DFT results

According to HSE06, Zr_La in LaRuFeP₂ (space group I4̄m2) (1 in 5) has a substitution energy of 1.31 eV.
According to r2SCAN, Br substituting for I in SrAcO2I (space group I4mm) (1 in 5) has a substitution energy of -0.36 eV.
According to HSE06, Ge_Al in ScAlN₂ (space group Pmc2₁) (1 in 8) (remark: doubtful: it includes the strain energy of another functional's geometry) has a substitution energy of 4.16 eV.
According to r²SCAN+D3(BJ), P substituting for Se (site 3 of 3) in TiMo3S5Se3 (space group P3m1) (1 in 9) has a substitution energy of 1.37 eV.
At the PBEsol level, Zn_Mn in MnFeAs (space group F4̄3m) (1 in 8) (remark: doubtful) shows a substitution energy of 0.27 eV.
According to HSE06, Ce_Ta in alpha-tantalum hemicarbide (space group P3̄m1) (1 in 18) (remark: doubtful: it includes the strain energy of another functional's geometry) has a substitution energy of 3.22 eV.
According to r2SCAN, P_N (6-fold site) in Ba₂VN₃ (space group Cmcm) (1 in 18) has a substitution energy of 0.86 eV.
According to vdW-DF-C09, Ba_La in LaPtAs (space group P6̄m2) (1 in 12) (remark: doubtful: it includes the strain energy of another functional's geometry) has a substitution energy of 0.83 eV.
According to vdW-DF-cx, Y_La in LaAl₃O₆ (space group C2/c) (1 in 4) (remark: doubtful: it includes the strain energy of another functional's geometry) has a substitution energy of -0.15 eV.
At the optB88-vdW level, Ba_Sr (next to 4 Ag and 3 Ga) in Sr₂AgGa (space group P2₁/m) (1 in 16) (remark: doubtful: it includes the strain energy of another functional's geometry) shows a substitution energy of 0.06 eV.
At the PBEsol level, Zr_Hf in HfNb₂P (space group Cmcm) (1 in 6) shows a substitution energy of -0.10 eV.
According to r2SCAN, O_N in CoNi₂AuN (space group P2/m) (1 in 6) has a substitution energy of -1.10 eV.
According to PBEsol, B_C in Cr₂₃C₆ (space group Fm3̄m) (1 in 6) has a substitution energy of -0.13 eV.
At the PBEsol level, Cu_Zn in Cd₄ZnO₅ (space group R3m) (1 in 4) shows a substitution energy of 2.47 eV.
At the HSE06 level, Zn substituting for Al in LaAg3Al2 (space group P6/mmm) (1 in 12) (remark: doubtful: it includes the strain energy of another functional's geometry) shows a substitution energy of 0.16 eV.
According to PET-MAD-S 1.6 (machine-learned potential), Ca_Y (15-fold site) in Y₅AgZn₂ (space group Fmmm) (1 in 20) has a substitution energy of 0.18 eV.
According to PBEsol, W_In in cubic indium arsenide (space group F4̄3m) (1 in 16) has a substitution energy of 3.25 eV.
According to r2SCAN, Zr_V in VNbCSn (space group P3̄m1) (1 in 8) has a substitution energy of -0.63 eV.
According to PBEsol, N_C (next to 2 Ta and 4 Ti) in Ti₅Ta₃C₄ (space group Cm) (1 in 8) has a substitution energy of -1.68 eV.
According to mBEEF, Ga substituting for B in In2AlBSb4 (space group Pmm2) (1 in 4) (remark: doubtful: it includes the strain energy of another functional's geometry) has a substitution energy of -2.19 eV.
According to HSE06, Se_Bi in cubic potassium bismuthide (1 in 8) (remark: doubtful) has a substitution energy of -0.79 eV.
At the PBEsol level, Au_Al in Rh2O3(II)-type alumina (1 in 16) shows a substitution energy of 9.80 eV.
According to HSE06, Se_Sb in Zn₂Sn₂P₃Sb (space group C2) (1 in 4) has a substitution energy of 0.00 eV.
At the HSE06 level, O_C (site 1 of 6) in TiHf₄NbC₆ (space group P3m1) (1 in 24) (remark: doubtful: it includes the strain energy of another functional's geometry) shows a substitution energy of -4.17 eV.
At the PET-OMat-S (machine-learned potential) level, Ca_Mg in MgCdZnO₃ (space group C2/m) (1 in 6) shows a substitution energy of -0.74 eV.
At the PBEsol level, Si_Ga (next to 1 Ga, 1 S and 2 Te) in a sheet of Ga₂TeS (1 in 16) (remark: doubtful) shows a substitution energy of 1.22 eV.
According to HSE06, P_N (5-fold site) in Nb₄N₅ (space group I4/m) (1 in 20) has a substitution energy of 2.96 eV.
At the PET-MAD-S 1.6 (machine-learned potential) level, Li_Ag (site 1 of 7) in Au₃Ag₇In₂ (space group P3m1) (1 in 28) shows a substitution energy of -0.78 eV.
According to r²SCAN+rVV10, Sr_La in LaCoIn₅ (space group P4/mmm) (1 in 4) (remark: doubtful) has a substitution energy of 0.86 eV.
According to vdW-DF2, As_Si (site 7 of 7) in GeSi₁₃ (space group Cm) (1 in 65) (remark: doubtful: it includes the strain energy of another functional's geometry) has a substitution energy of 0.94 eV.
At the PET-OMAD-S (machine-learned potential) level, Pb_Si in La₂Ru₂GeSi (space group P4mm) (1 in 4) shows a substitution energy of 1.77 eV.
At the HSE06 level, In_Pd in TaPd (space group P4/nmm) (1 in 16) shows a substitution energy of 1.51 eV.